Computed values

Compound  Space group  Case  Method  Remark  Result  lab value
hexagonal Nb4GaC3  P63/mmc, #194  +0.8% equibiaxial strain in (0001)  DFT-r2SCAN  -  density of states within about 0.4 eV of the Fermi level 0.308 states/eV per atom; energy relative to the unstrained cell 2.252 meV/atom; mean in-plane stress, positive in tension 3.581 GPa  -
orthorhombic CaFeIrGe2  F222, #22  ordered I-4m2 structure  DFT-r2SCAN  -  density of states within about 0.4 eV of the Fermi level 0.549 states/eV per atom; spin polarisation near the Fermi level -12.96 %; largest spin moment on one atom 2.800 μB  -
monoclinic Cr6Al2GaB6  C2/m, #12  +3% biaxial strain in (100), no Poisson relaxation  DFT-PBEsol  -  density of states within about 0.4 eV of the Fermi level 0.630 states/eV per atom; energy relative to the unstrained cell 27.26 meV/atom; mean in-plane stress, positive in tension 15.16 GPa  -
rhombohedral Ti4Co3  R-3, #148  -  DFT-PBEsol  -  density of states within about 0.4 eV of the Fermi level 1.168 states/eV per atom; spin polarisation near the Fermi level 7.22 %; largest spin moment on one atom 0.484 μB  -
tetragonal MoMnAs  P42/mmc, #131  -  r2SCAN+rVV10  -  density of states within about 0.4 eV of the Fermi level 0.417 states/eV per atom; energy relative to the F-43m order 206.7 meV/atom  -
CrMoP2  P-6m2  P-6m2 order with 12% unlike pairs  HSEsol  -  density of states within about 0.4 eV of the Fermi level 0.329 states/eV per atom  -
orthorhombic V15Ta  Cmmm, #65  -  DFT-PBEsol  -  density of states within about 0.4 eV of the Fermi level 1.598 states/eV per atom  -
trigonal La3TiAl2O9  P-3m1, #164  +3% equibiaxial strain in (11-20)  OFR2  -  density of states within about 0.4 eV of the Fermi level 0.173 states/eV per atom; spin polarisation near the Fermi level 60.72 %; largest spin moment on one atom 0.685 μB  -
PbSi6C3Ge4  Cm  -  DFT-r2SCAN  -  density of states within about 0.4 eV of the Fermi level 0.162 states/eV per atom  -
orthorhombic VCo5Ga6  Immm, #71  -  DFT-PBEsol  -  density of states within about 0.4 eV of the Fermi level 0.655 states/eV per atom; spin polarisation near the Fermi level 5.64 %; largest spin moment on one atom 1.454 μB  -
hexagonal Hf2Co3Si  P63/mmc, #194  -  DFT-HSE06  -  density of states within about 0.4 eV of the Fermi level 0.453 states/eV per atom; shear modulus (Hill average) 94.15 GPa; Young's modulus (Hill average) 245.0 GPa; elastic constant C11 384.4 GPa; elastic constant C12 81.83 GPa; elastic constant C13 130.4 GPa  -
Pd5AuCu8  Amm2  at 2.5 GPa  DFT-PBEsol  doubtful: it relaxed to a cell whose proportions differ from the given one's by over 8%  density of states within about 0.4 eV of the Fermi level 0.437 states/eV per atom  -
orthorhombic Co6Ga5Ge  Cmmm, #65  FM state  OFR2  -  density of states within about 0.4 eV of the Fermi level 0.489 states/eV per atom; spin polarisation near the Fermi level 33.56 %; largest spin moment on one atom 0.503 μB  -
orthorhombic Ag2Zn5Al  Pbam, #55  -  DFT-PBEsol  -  density of states within about 0.4 eV of the Fermi level 0.276 states/eV per atom; energy relative to the I4/mmm structure -3.21 meV/atom  -
monoclinic Al2W2O7  C2/m, #12  at 10 GPa  LDA+SOC  -  density of states within about 0.4 eV of the Fermi level 0.108 states/eV per atom  -
rhombohedral RuCoNi2Si8  R-3m, #166  at 12 GPa  r2SCAN+rVV10+SOC  -  density of states within about 0.4 eV of the Fermi level 0.224 states/eV per atom  -
MnFeCo2As2  Pmc21  -  DFT-PBEsol  -  density of states within about 0.4 eV of the Fermi level 0.679 states/eV per atom; spin polarisation near the Fermi level -43.54 %; largest spin moment on one atom 2.912 μB  -
trigonal V2WN3  P3, #143  +2% equibiaxial strain in (0001)  DFT-r2SCAN  -  density of states within about 0.4 eV of the Fermi level 0.639 states/eV per atom; energy relative to the unstrained cell 15.46 meV/atom; mean in-plane stress, positive in tension 12.51 GPa  -
cubic YGa3  Pm-3m, #221  -  DFT-HSE06  -  density of states within about 0.4 eV of the Fermi level 0.375 states/eV per atom  -
tetragonal PbCoS2  P4/nmm, #129  AFM, alternating (110) planes  GAM  -  density of states within about 0.4 eV of the Fermi level 0.579 states/eV per atom  -
cubic AuSnBi  P-43m, #215  -  WC  doubtful  density of states within about 0.4 eV of the Fermi level 0.509 states/eV per atom  -
cubic Pt3Cd7  Im-3m, #229  -  optB88-vdW  -  density of states within about 0.4 eV of the Fermi level 0.384 states/eV per atom  -
trigonal ZrNbC2  P-3m1, #164  -  DFT-r2SCAN  -  density of states within about 0.4 eV of the Fermi level 0.265 states/eV per atom; shear modulus (Hill average) 199.1 GPa; Young's modulus (Hill average) 479.1 GPa; elastic constant C11 525.3 GPa; elastic constant C12 129.2 GPa; elastic constant C13 149.6 GPa  Zr0.5Nb0.5C (alloy, Fm-3m): Young's modulus 451 GPa (before irradiation)
monoclinic TaNb3N4  C2/c, #15  -  rev-vdW-DF2  -  density of states within about 0.4 eV of the Fermi level 0.204 states/eV per atom  -
monoclinic La4AgS7  C2/m, #12  -  DFT-PBEsol  -  density of states within about 0.4 eV of the Fermi level 0.059 states/eV per atom  -
monoclinic Mo2ZrSnS8  P2/m, #10  -  DFT (LDA)  -  density of states within about 0.4 eV of the Fermi level 0.491 states/eV per atom  -
orthorhombic MgSb2  Cmce, #64  -  TM  doubtful  density of states within about 0.4 eV of the Fermi level 0.136 states/eV per atom  -
trigonal W4NiRhAl6  P-3m1, #164  -  DFT-r2SCAN  -  density of states within about 0.4 eV of the Fermi level 0.342 states/eV per atom  -
monoclinic TaV3Co4Ge4  Pm, #6  -  DFT-HSE06  -  density of states within about 0.4 eV of the Fermi level 0.313 states/eV per atom  -
tetragonal Fe3Ir4Si  I4/mmm, #139  -  DFT-PBEsol  -  density of states within about 0.4 eV of the Fermi level 0.865 states/eV per atom; largest spin moment on one atom 2.772 μB  -
trigonal ZrNbC  P-3m1, #164  at 5 GPa  r2SCAN+rVV10  -  density of states within about 0.4 eV of the Fermi level 0.640 states/eV per atom  -
monoclinic C6Cl2Sb2S4  P21/c, #14  -  r2SCAN+D3(BJ)  -  density of states within about 0.4 eV of the Fermi level 0.069 states/eV per atom  -